Calculated properties

We ran HSE06 on r2SCAN geometries on an In atom (bonded to 5 O at 2.09 to 2.22 Å) in amorphous In-Zn-O with In:Zn = 2:1 (defect-free, quenched sample 7) (remark: such values missed their lab check, which had only other elements; a learned potential made the glass; the sign means little, as η is near 1) and found that its quadrupole coupling C_Q of ¹¹⁵In is 166 MHz.

When the reaction Ir(CH2CHCHCH2)(Cp)* → Ir(CH2CHCHCH2)* + (Cp)* on Ir(211) precovered with 1.6 (Cp) per nm² (1.82 nm² cell) is calculated with harmonic transition-state theory on rev-vdW-DF2 (remark: this method missed its lab check on clean surfaces' barriers; the barrier may be too high, as the path starts above the reactants' lowest state; DFT didn't follow the whole path; may be too fast, as any rise to the separated fragments isn't counted), the log10 of the forward rate constant in s⁻¹ (200 °C) is -3.4, the log10 of the forward rate constant in s⁻¹ (300 °C) is -0.7, the log10 of the forward rate constant in s⁻¹ (400 °C) is 1.2 and the log10 of the reaction probability per collision from the gas (300 °C, if the layer doesn't block it) is 0.0.

When Re on Si's site in TiSi2 (Fddd) (rich limits set by the pure elements or spontaneous vacancies, ignoring other compounds) is calculated with optB86b-vdW on r2SCAN geometries (remark: not checked against measurements), the solution energy (Ti-rich, Re from bulk Re) is 0.86 eV and the solution energy (Si-rich, Re from bulk Re) is 1.68 eV.

When the reaction O(surface) + Br2(g) → 2 Br(surface) + 1/2 O2(g) on initially clean α-Al$_2$O$_3$(1-102) surface with 4.1 O atoms per nm² each replaced by 2 Br (1.22 nm² cell) is calculated with RPBE//r2SCAN+rVV10 (remark: not checked against measurements; a rebuilt layer, which a real surface needn't reach), the mean reaction energy (from zero up to this coverage) is 0.88 eV.

When one Y atom on free-standing monolayer 1H-MoSe2 with a vacancy of one Mo and all its six Se neighbours is calculated with r2SCAN+rVV10 (remark: not checked against measurements; the empty opening is metastable; leaving the opening costs more), the barrier to pass through the sheet from where it lands is 0.02 eV and the barrier to pass through the sheet from its deepest site is 0.16 eV.

We ran r2SCAN+rVV10 on the band of the antisymmetric C-H stretch of CH3 bonded to Si (6 modes per cell) at the reacting site after the step O-H* + SiMe3(NMe2) → O-SiMe3* + HNMe2 on Si(111), with one OH on each top Si atom (1.2 nm² cell) (remark: an idealized termination; the product may have lower forms) and found that its mean length of the stretching bonds is 1.094 Å and its Cartesian force constant between the bond's two atoms (along the bond) is 30.1 eV/Å².

When Ge silicate Ge-O scission by HF with H$_3$O⁺ (aqueous, cluster model GeF$_3$-OSi(OH)$_3$) (3 further explicit waters, etchant at 1 mol/L, its parts already together, associative path) is calculated with LC-ωPBE-D3(BJ)/SMD//B3LYP-D4 (remark: this method missed its lab check), the Gibbs energy barrier at 25 °C (largest rise from the reactants or any minimum reached first) is 36.9 kJ/mol and the log10 of the Eyring rate per bond in s⁻¹ (25 °C, 1 mol/L of preassociated etchant) is 6.3.

We ran harmonic transition-state theory on RPBE//rev-vdW-DF2 on RhCl(PF₃)₂* → Rh(PF₃)₂* + Cl* on Rh(111) already carrying 11.4 × 10¹⁴ Al adatoms/cm² (lateral cell area: 1.57 nm²) (remark: the surface itself rearranges; the layer rearranges into a lower form than its reference; an adsorbed state may be short-lived; it may split as it lands; counts from the reactant's rearranged layer; the top may be too high, as its layer is in a higher form than the reactant's; the search may have missed a lower arrangement of the layer; may be too fast, as any rise to the separated fragments isn't counted) and found that its log10 of the forward rate constant in s⁻¹ (200 °C) is 12.8, its log10 of the forward rate constant in s⁻¹ (300 °C) is 12.8 and its log10 of the forward rate constant in s⁻¹ (400 °C) is 12.7.